Q: What does PBEsol give for In<sub>3</sub>GaAlP<sub>5</sub> (space group Imm2, #44)?
A: The electron band mass is 0.10 m_e.

Q: What does LDA give for KInCl<sub>2</sub> (space group R-3m, #166) (remark: doubtful: it relaxed to a cell whose proportions differ from the given one's by over 8%)?
A: The electron band mass is 0.39 m_e.

Q: What does PBEsol give for Cd<sub>4</sub>HgS<sub>4</sub>Se (space group R3m, #160)?
A: The electron band mass is 0.06 m_e.

Task: estimate the r2SCAN result for Cs<sub>2</sub>Ag<sub>2</sub>TiS<sub>4</sub> (space group C222, #21).
Answer: electron band mass 0.81 m_e

Q: What does r2SCAN give for NaBaSeF (space group P4/nmm, #129)?
A: The electron band mass is 0.35 m_e.

Task: estimate the TASK result for NaTaAs2 (space group I-42d).
Answer: electron band mass 0.74 m_e

Q: What does HSE06 give for Au<sub>2</sub>MnZrSe<sub>4</sub> (space group Fmm2, #42) (remark: doubtful)?
A: The electron band mass is 0.32 m_e.

Q: What does r2SCAN+SOC give for tetragonal KCsLiVTe4 (space group No. 82)?
A: The electron band mass is 1.36 m_e.

Task: estimate the PBEsol result for CsRb<sub>2</sub>As (space group Fm-3m, #225).
Answer: electron band mass 0.12 m_e

Task: estimate the TM result for Sr4GeS5 (space group I4) (remark: doubtful: the cell isn't fully relaxed).
Answer: electron band mass 0.45 m_e

Task: estimate the HSE06 result for ordered MgS<sub>0.8</sub>Se<sub>0.2</sub> (space group C2/m, #12) (remark: doubtful).
Answer: electron band mass 0.32 m_e

Q: What does GAM give for CsAlTe<sub>2</sub> (space group C2/c, #15)?
A: The electron band mass is 0.72 m_e.

Task: estimate the PBEsol result for LiBeZrAu (space group F-43m, #216).
Answer: electron band mass 0.96 m_e

Task: estimate the AM05 result for Ba<sub>2</sub>SrPbTe<sub>2</sub>S<sub>2</sub> (space group P2/m, #10) (remark: doubtful).
Answer: electron band mass 0.48 m_e

Task: estimate the HSE06 result for Al2NP (space group P3m1).
Answer: electron band mass 0.22 m_e

Q: What does AM05 give for Li4OI2 (space group I4/mmm)?
A: The electron band mass is 0.61 m_e.

Task: estimate the r2SCAN result for InGa2SbAs2 (space group Cm) (remark: doubtful: the gap is so narrow that the bands may be inverted).
Answer: electron band mass 0.02 m_e

Q: What does mBJ give for BeZn<sub>2</sub>S<sub>3</sub> (space group R3m, #160) (remark: doubtful)?
A: The electron band mass is 0.30 m_e.

Task: estimate the HLE16 result for GaAsO3 (space group R3m).
Answer: electron band mass 0.39 m_e

Task: estimate the r2SCAN result for La<sub>2</sub>OS<sub>2</sub> (space group Ibam, #72).
Answer: electron band mass 0.46 m_e

Q: What does LDA give for ZnBe4Se2Te3 (space group I-4m2)?
A: The electron band mass is 0.28 m_e.

Task: estimate the r2SCAN result for ZnSc<sub>4</sub>As<sub>4</sub>S (space group R3m, #160).
Answer: electron band mass 3.95 m_e

Task: estimate the r2SCAN+D3(BJ) result for BiSe<sub>2</sub>S<sub>3</sub>F (space group P1, #1) (remark: doubtful: the gap is so narrow that the bands may be inverted).
Answer: electron band mass 0.61 m_e

Task: estimate the HLE17 result for CaPbF6 (space group R-3).
Answer: electron band mass 1.66 m_e